{"compound": "Ge3PdPt3Si", "space_group": "#6", "system": "in the Pt3NiSiGe3 lattice", "method": "GGA-PBEsol", "computed VBM–CBM gap [eV]": 0.00}